DFT-PBEsol gives a neutral N interstitial in Y3Sc3IrTe2 in P31m (27-atom cell, from the pure elements) an E_form of -2.61 eV. r2SCAN+D3(BJ)-ATM gives a neutral Ag vacancy (V_Ag) (site 6 of 6) in Sn3CuAg11Sb in No. 25 (32-atom supercell, elemental reference states) an E_form of 0.50 eV.